First-principles data

Au(111) on a CaWO4(112) substrate
functional: r²SCAN+rVV10 with HSE06 band edges
remark: this method failed a lab check: a barrier's change between two metals on one substrate
electron barrier: 2.05 eV
hole barrier: 3.53 eV

Ag(110) on a BaSnO3(110) substrate, lattice match 2
functional: r²SCAN+rVV10 with HSE06 band edges
remark: this method failed a lab check: a barrier's change between two metals on one substrate
electron barrier: -0.309 eV
hole barrier: 2.89 eV